Calculated properties

When In27BiP26 in F-43m is calculated with r2SCAN with spin-orbit coupling, the VB-edge spin splitting Δ$_{v}$ from r2SCAN is 0.000 meV, the r2SCAN spin splitting at the conduction band minimum is 0.000 meV, the linear spin-splitting coefficient at the conduction band minimum (r2SCAN) is 0.00 eV Å, the Rashba-like share of the spin pattern at the bottom of the conduction band (r2SCAN meta-GGA) is 0.00 % and the valley splitting energy at the top of the valence band with the r2SCAN meta-GGA is 0.000 meV.